Calculated properties

[r²SCAN] Zr4IrRh2Co in Pm: lattice constant a = 5.268 Å, lattice constant b = 4.414 Å, lattice constant c = 6.084 Å, density = 9.648 g/cm³, mean distance to the nearest neighbour = 2.600 Å, mean distance from Rh to its 11 nearest neighbours = 2.869 Å
[MACE-MPA-0 (machine-learned potential)] WRuNiSi3 in R3m: elastic constant C44 = 40.26 GPa, Poisson's ratio (Hill average) = 0.395, longitudinal speed of sound in a polycrystal = 5.144 km/s, transverse speed of sound in a polycrystal = 2.142 km/s, elastic Debye temperature = 292.6 K
[HSE] NiCo2Ge2 in P-6m2 (remark: not the ground state; doubtful: it includes the strain energy of another functional's geometry): energy of formation = -0.15 eV per atom
[HSE] WPt3 in Pmmn, neutral tungsten-on-platinum antisite defect (site 2 of 2), simulation box of 32 atoms: density of states within about 0.4 eV of the Fermi level = 0.447 states/eV per atom
[r²SCAN] CrPd2Au6(001) in C2/m, 18.2-Å-thick slab (remark: not the ground state): surface energy = 1.25 J/m²
[HSE] TaFeAs in Pnma, neutral tantalum-on-iron antisite defect, 24-atom simulation cell, with respect to the elemental phases (remark: doubtful: it includes the strain energy of another functional's geometry): defect formation energy = 0.75 eV
[vdW-DF2] Hf3Mn2Ag in P4/mmm, gold incorporated on the silver sublattice, 1 out of 4: density of states within about 0.4 eV of the Fermi level = 0.838 states/eV per atom
[PET-OMAD-S (machine-learned potential)] NbCu2(110) in I4/mmm, 9.6-Å-thick slab: surface energy = 2.02 J/m²
[r²SCAN] In3GaAlAs3Sb2 in Cm: volume = 28.7 Å³ per atom
[LDA] ordered GaP0.25Sb0.75 in R3m, indium incorporated on the gallium sublattice (site 1 of 4), 1 out of 16: density of states within about 0.4 eV of the Fermi level = 0.070 states/eV per atom
[HSE] Bi3InS6 in Cm, Zn substituting for Bi (site 3 of 3), 1 in 9 (remark: doubtful: the k-mesh, or the interpolation on it, may be too coarse): computed widest gap near the Fermi level = 1.410 eV, net spin moment of the cell = 0.500 μB
[GGA-PBEsol] Ru3PtAl4 in Pmmm, Ge substituting for Al (next to 6 Al, 2 Pt and 6 Ru), 1 in 16: substitution energy = 0.60 eV
[HSE] Rb2InGaAs2O in P1: computed band gap = 1.65 eV
[r²SCAN+D4] Ag2CdP2S6 in C2/c, 2D slab, 2 monolayers: electron affinity = 3.93 eV
[EAM (force field)] PtAu4Ag4 in I4/mmm: bulk modulus = 150 GPa
[r²SCAN] Ti2TaCo8Al in Pmm2, zirconium incorporated on the titanium sublattice (next to 2 Al, 12 Co and 2 Ti), 1 out of 4 (remark: doubtful): density of states within about 0.4 eV of the Fermi level = 0.932 states/eV per atom, largest spin moment on one atom = 1.473 μB